PBE+D3(BJ) gives tungsten zirconium selenide (W3ZrSe8) in Pmm2 (+1% uniaxial strain along [001]) a longest distance from Se to its first shell of neighbours of 2.690 Å and a mean transverse strain of -0.170 %.